Simulation summary

Calculations on an O atom (bonded to 1 In and 2 Zn at 1.95 to 2.06 Å) in amorphous oxide with a metal composition of In:Ga:Zn = 1:3:6 (defect-free, melt-quenched sample 3) with DFT-r2SCAN (remark: such values missed their lab check; a learned potential made the glass) yield a quadrupole coupling C_Q of ¹⁷O of 3.38 MHz and a field-gradient asymmetry η of 0.74.